Computed values

the AuInSr(001) surface (Pnma, orthorhombic) (In-terminated, with Au beneath) was studied in r²SCAN, where its outer atoms move out from slab middle (In) equals 0.04 Å.